DFT results

Compound  Space group  Case  Method  Surface energy γ [J m-2]
Ti2Co2In  P4/mbm  (201) surface  r2SCAN  1.8
AgSbTe  P2/c, monoclinic  (001) slab  r²SCAN+rVV10  0.4
Ni₃Fe  I4/mmm, tetragonal  (001) slab  r2SCAN  2.5
Mn₃VTiZr  P6₃mc, hexagonal  (101̄1) slab, nonmagnetic calculation  PBEsol  3.0